Computed values

Task: estimate the DFT (r2SCAN) result for a (100) slab of MnIr8 (space group No. 139) (top layer a half layer of MnIr2, then 3 Ir).
Answer: WF 4.84 eV